DFT results

According to optB88-vdW//rev-vdW-DF2, AlH(CH₃) on NiAl(110) (Al/Ni termination) precovered by N,N′-dimethylacetamidinate at 3.0 per nm² (1.64 nm² cell, Me-amd: N,N'-dimethylacetamidinate) (remark: the same calculation in rev-vdW-DF2 missed its lab check on clean surfaces; the clean surface's cell may differ in width) has a weakening of adsorption relative to the clean surface (positive if weaker) of 0.03 eV. According to HISS, the As-C pair (As_Si–C_O) in quartz (SiO₂) [P3₂21, trigonal] (net spin 1 μB at charge +2 and 0 μB at charge +1) (remark: it has rearranged away from the named sites; the same atoms are lower as another defect; such values missed their lab check) has a reorganization energy in charge state +2, from the optimized geometry of charge state +1 of 1.30 eV, a S (q = +2, from the q = +1 geometry) of 35, an effective phonon energy ħΩ in charge state +2, along the +2/+1 configuration coordinate of 29 meV, a reorganization energy in charge state +1, from the optimized geometry of charge state +2 of 1.64 eV, a S (q = +1, from the q = +2 geometry) of 37 and an effective phonon energy ħΩ in charge state +1, along the +2/+1 configuration coordinate of 38 meV. At the r2SCAN+rVV10 level, cation–anion co-doped tetragonal Hf₀.₅Zr₀.₅O₂ (P42/nmc) with Sc on 6.25% of cation sites and Cl on 3.12% of anion sites (stress-free, one quasi-random Hf15Zr15Sc2O62Cl2 cell) (remark: this method missed its lab check; the tetragonal cell is distorted, and is tetragonal only on average) shows an average clamped static dielectric constant of 30.5, an ε_min^S (static, smallest principal value) of 20.7, a median principal value of the static relative permittivity tensor, constant strain of 33.5 and a largest principal static dielectric constant at fixed strain of 37.3. According to r2SCAN meta-GGA, a Zn atom (bonded to 4 O; 2.72 Å from the defect) at an O vacancy (charge 0; the missing O was bonded to 1 Ga and 3 Zn; nearest metals Zn at 1.4 Å, Ga at 1.7 Å, Zn at 2.5 Å, Zn at 2.7 Å and Zn at 2.8 Å) in amorphous Ga-Zn oxide (Ga:Zn = 1:2) (remark: such values missed their lab check; a learned potential made the glass) has a ⁶⁷Zn NMR quadrupolar coupling parameter C_Q of 26.1 MHz and an electric-field-gradient (EFG) asymmetry η of 0.84.